{"formula": "trigonal AlGaInSb₃", "sg": "#156", "xc": "PET-MAD-S 1.6+D3(BJ) (machine-learned potential)", "mean atomic volume [Å³/atom]": 30.6}